Formula & System & Functional & Remark & Result \\
\hline
monolayer H-MoTe2 on a polar monolayer of CuBiP2S6 & √3×√3 on 1×1 cells, rotated by 30°, the polar layer strained to fit, the polar layer's dipole towards H-MoTe2, which lies on its side with the Cu & HSE06 on r²SCAN+rVV10 geometries & not checked against measurements & valence band offset (H-MoTe2's edge minus the polar layer's) 1.113 eV; valence band edge of H-MoTe2 relative to the vacuum below the polar layer -5.566 eV; conduction band offset (H-MoTe2's edge minus the polar layer's) -0.203 eV; conduction band edge of H-MoTe2 relative to the vacuum below the polar layer -4.027 eV \\
monolayer boron phosphide on a polar monolayer of α-In2Se3-type Ga2S3 & 2×2 on √3×√3 cells, rotated by 30°, the polar layer strained to fit, the polar layer's dipole towards boron phosphide, which lies on its fourfold side & optB86b-vdW & not checked against measurements & valence band offset (boron phosphide's edge minus the polar layer's) 0.370 eV; valence band edge of boron phosphide relative to the vacuum below the polar layer -6.705 eV; conduction band offset (boron phosphide's edge minus the polar layer's) -0.174 eV; conduction band edge of boron phosphide relative to the vacuum below the polar layer -5.788 eV \\